Computed values

ZrO₂ with a Pt₃La metal gate / DFT-r2SCAN (remark: a learned potential made the glass) / work function of the parted electrode: 3.10 eV / unrelaxed work of separation: 2.52 J/m²
Al₂O₃ with a RuSn metal gate / r2SCAN with HSE06 band edges (remark: a learned potential made the glass; doubtful) / hole barrier: 4.00 eV